| formula | system | theory | remark | result |
|---|---|---|---|---|
| amorphous In-Ga-Zn oxide (In:Ga:Zn = 5:1:6) | Ga atom (bonded to 5 O; to 4 O without the defect; 2.53 Å from the defect) at interstitial H (charge -1; as a hydroxyl; nearest metals Zn at 2.4 Å, Ga at 2.5 Å, Zn at 2.6 Å, In at 2.8 Å and In at 3.0 Å) | HSE06 on r²SCAN geometries | such values missed their lab check; a learned potential made the glass; it may ionize in a larger cell; metals trap two of the electrons, and in HSE06 such forms are almost never as stable as charge +1 | quadrupole coupling C_Q of ⁷¹Ga 18.9 MHz |
| amorphous InGaZnO_x (In/Ga/Zn molar ratio 2/1/2) | Ga atom (bonded to 4 O; 3.39 Å from the defect) at an O vacancy (charge +2; the missing O was bonded to 1 In, 1 Ga and 1 Zn; nearest metals Zn at 2.3 Å, Ga at 2.7 Å, In at 3.0 Å, In at 3.1 Å and Ga at 3.4 Å) | DFT (r2SCAN) | such values missed their lab check; a learned potential made the glass | quadrupole coupling C_Q of ⁷¹Ga 18.4 MHz; field-gradient asymmetry η 0.34 |
| amorphous InGaO_x (In/Ga = 1/5) | Ga atom (bonded to 5 O; 3.33 Å from the defect) at interstitial H (charge +1; as a hydroxyl; nearest metals Ga at 2.4 Å, Ga at 2.5 Å, In at 2.7 Å, Ga at 2.8 Å and Ga at 3.0 Å) | LAK on r²SCAN geometries | such values missed their lab check; a learned potential made the glass | quadrupole coupling C_Q of ⁷¹Ga 13.1 MHz |
| amorphous In-Ga-Zn oxide (In:Ga:Zn = 3:1:1) | Ga atom (bonded to 5 O; 2.72 Å from the defect) at interstitial H (charge +1; as a hydroxyl; nearest metals In at 2.6 Å, Zn at 2.7 Å, In at 2.7 Å, Ga at 2.7 Å and In at 2.8 Å) | LAK on r²SCAN geometries | such values missed their lab check; a learned potential made the glass | quadrupole coupling C_Q of ⁷¹Ga -16.2 MHz |
| a-InGaZnO4 at a low density of 4.75 g/cm³ | Ga atom (neighbours O at 1.87, 1.87 and 1.90 Å; H at 1.58 Å; nearest metal Ga at 2.81 Å; 1.58 Å from the defect) at an O vacancy holding one H (charge -1; as H on metal; the missing O was bonded to 1 Ga and 2 Zn; nearest metals Ga at 1.8 Å, Zn at 2.3 Å, Zn at 2.7 Å, In at 3.1 Å and Ga at 3.8 Å) | DFT (r2SCAN) | such values missed their lab check; a learned potential made the glass; metals trap two of the electrons, and in HSE06 such forms are almost never as stable as charge +1 | quadrupole coupling C_Q of ⁷¹Ga 25.1 MHz; field-gradient asymmetry η 0.50 |
| amorphous In-Ga-Zn oxide (In:Ga:Zn = 4:2:3) | Ga atom (bonded to 4 O; 2.52 Å from the defect) at an O vacancy (charge +2; the missing O was bonded to 2 In, 1 Ga and 1 Zn; nearest metals Zn at 1.8 Å, Ga at 2.5 Å, In at 2.6 Å, In at 2.7 Å and Zn at 3.5 Å) | LAK on r²SCAN geometries | such values missed their lab check; a learned potential made the glass; the structure isn't a minimum in HSE06 | quadrupole coupling C_Q of ⁷¹Ga 19.9 MHz |
| amorphous InGaZnO_x (In/Ga/Zn molar ratio 2/2/1) | Ga atom (bonded to 4 O at 1.78 to 1.88 Å), undefected host, quenched structure no. 5 | DFT (r2SCAN) | such values missed their lab check; a learned potential made the glass | quadrupole coupling C_Q of ⁷¹Ga 25.1 MHz; field-gradient asymmetry η 0.28 |
| amorphous InGaZnO_x (In/Ga/Zn molar ratio 1/2/1) | Ga atom (bonded to 4 O; 3.35 Å from the defect) at an O vacancy (charge +2; the missing O was bonded to 3 In; nearest metals In at 2.3 Å, In at 2.5 Å, In at 2.7 Å, Ga at 3.3 Å and Ga at 3.9 Å) | HSE06 on r²SCAN geometries | such values missed their lab check; a learned potential made the glass; the sign means little, as η is near 1 | quadrupole coupling C_Q of ⁷¹Ga 10.9 MHz |
| amorphous InGaZnO_x (In/Ga/Zn molar ratio 3/1/2) | Ga atom (bonded to 4 O at 1.80 to 1.91 Å), undefected host, quenched structure no. 6 | LAK on r²SCAN geometries | such values missed their lab check; a learned potential made the glass | quadrupole coupling C_Q of ⁷¹Ga 25.5 MHz |
| amorphous In-Ga-Zn oxide (In:Ga:Zn = 1:4:1) | Ga atom (bonded to 4 O; 3.14 Å from the defect) at interstitial H (charge -1; as H on metal; nearest metals Ga at 1.6 Å, Ga at 1.7 Å, Ga at 2.9 Å, Ga at 3.1 Å and Ga at 3.2 Å) | HSE06 on r²SCAN geometries | such values missed their lab check; a learned potential made the glass; usually not the lowest form at this charge; the sign means little, as η is near 1 | quadrupole coupling C_Q of ⁷¹Ga -15.0 MHz |
| amorphous Ga2O3 | Ga atom (bonded to 4 O and 1 H; to 5 O without the defect; 1.93 Å from the defect) at an O vacancy holding one H (charge +1; as H on metal; the missing O was bonded to 3 Ga; nearest metals Ga at 1.8 Å, Ga at 2.0 Å, Ga at 2.9 Å, Ga at 3.0 Å and Ga at 3.4 Å) | LAK on r²SCAN geometries | such values missed their lab check; a learned potential made the glass | quadrupole coupling C_Q of ⁷¹Ga 20.8 MHz |
| amorphous InGaO_x (In/Ga = 3/1) | Ga atom (bonded to 5 O at 1.87 to 2.12 Å), undefected host, quenched structure no. 1 | LAK on r²SCAN geometries | such values missed their lab check; a learned potential made the glass | quadrupole coupling C_Q of ⁷¹Ga -14.3 MHz |
| amorphous GaZnO_x (Ga/Zn = 2/1) | Ga atom (bonded to 4 O; 3.57 Å from the defect) at interstitial H (charge +1; as a hydroxyl; nearest metals Ga at 2.2 Å, Ga at 2.3 Å, Ga at 2.6 Å, Ga at 2.8 Å and Ga at 3.4 Å) | DFT (r2SCAN) | such values missed their lab check; a learned potential made the glass | quadrupole coupling C_Q of ⁷¹Ga 22.6 MHz; field-gradient asymmetry η 0.39 |
| amorphous InGaZnO_x (In/Ga/Zn molar ratio 1/1/4) | Ga atom (bonded to 4 O at 1.79 to 1.87 Å), undefected host, quenched structure no. 1 | LAK on r²SCAN geometries | such values missed their lab check; a learned potential made the glass | quadrupole coupling C_Q of ⁷¹Ga -13.6 MHz |
| amorphous GaZnO_x (Ga/Zn = 5/1) | Ga atom (bonded to 5 O; 3.98 Å from the defect) at an O vacancy holding one H (charge -1; as H on metal; the missing O was bonded to 3 Ga; nearest metals Ga at 1.5 Å, Ga at 1.7 Å, Ga at 2.1 Å, Ga at 3.2 Å and Ga at 3.4 Å) | DFT (r2SCAN) | such values missed their lab check; a learned potential made the glass; metals trap two of the electrons, and in HSE06 such forms are almost never as stable as charge +1 | quadrupole coupling C_Q of ⁷¹Ga 14.9 MHz; field-gradient asymmetry η 0.86 |
| amorphous InGaZnO_x (In/Ga/Zn molar ratio 1/3/6) | Ga atom (bonded to 4 O; to 5 O without the defect; 3.58 Å from the defect) at interstitial H (charge -1; as a hydroxyl; nearest metals Zn at 2.4 Å, Zn at 2.5 Å, Ga at 2.8 Å, Ga at 2.9 Å and Zn at 2.9 Å) | LAK on r²SCAN geometries | such values missed their lab check; a learned potential made the glass; it may ionize in a larger cell; metals trap two of the electrons, and in HSE06 such forms are almost never as stable as charge +1; the sign means little, as η is near 1 | quadrupole coupling C_Q of ⁷¹Ga 24.4 MHz |